First-principles data

Q: What does r2SCAN+rVV10 give for Na3GdF6 (P21/c) (remark: the magnetic order is undecided)?
A: The net magnetic moment is 0.70 μB per atom.

Q: What does DFT-HSE06 give for triclinic Au$_5$Ag$_3$S$_4$ (P1, #1)?
A: The calculated least direct gap is 1.12 eV.

Q: What does r2SCAN+U give for triclinic ferrous metasilicate (FeSiO$_3$) (P-1, #2)?
A: The largest atomic moment is 3.41 μB, the magnetisation is 0.00 T and the lead of parallel spins over the best other order is -9.3 meV per magnetic atom.

Q: What does PBEsol+DMFT at 600 K with a fixed double counting, paramagnetic give for Cu3Au-type Pt$_3$V (double counting: fixed, kelvin: 600)?
A: The paramagnet's gap by DMFT is 0.0 eV, the mass enhancement by DMFT is 2.1, the electronic heat capacity coefficient γ by DMFT, per formula unit is 42.7 mJ/(mol K²), the paramagnet's largest lasting local moment along one axis by DMFT is 1.4 μB and the largest instantaneous local moment along one axis by DMFT is 2.22 μB.

Q: What does DFT-r2SCAN give for orthorhombic lanthanum lutetium oxide (LaLuO$_3$) (Pnma, #62)?
A: The density is 8.21 g/cm³, the energy above competing phases is -12 meV/atom and the cohesive energy is 7.14 eV/atom.

Task: estimate the DFT-r2SCAN result for monoclinic Mg$_5$Ir$_2$O$_{11}$B$_2$ (C2/m, #12).
Answer: volume 9.8 Å³ per atom

Task: estimate the DFT-r2SCAN result for hexagonal PtZrSi (P-62m, #189).
Answer: formation energy -1.17 eV per atom

Task: estimate the DFT-r2SCAN result for orthorhombic SnInTlS$_4$ (Pmma, #51).
Answer: energy given off on taking up O2 4.00 eV per molecule and mass that the first step takes up as O2 5.7 %

Task: estimate the DFT-r2SCAN result for Be3B11C2 (Cm).
Answer: density 2.44 g/cm³, energy above competing phases 107 meV/atom, cohesive energy 6.00 eV/atom and states at Fermi level 0.16 per eV per atom

Q: What does DFT-r2SCAN give for trigonal Ni$_2$Co$_2$H (P-3m1, #164)?
A: The volume is 8.9 Å³ per atom.

Q: What does DFT-PBE give for Ruddlesden-Popper ZrSr$_2$O$_4$ (I4/mmm, #139)?
A: The volume is 15.8 Å³ per atom.

Task: estimate the r2SCAN+U result for monoclinic Cr$_3$F$_8$ (Pm, #6).
Answer: formation energy -2.90 eV per atom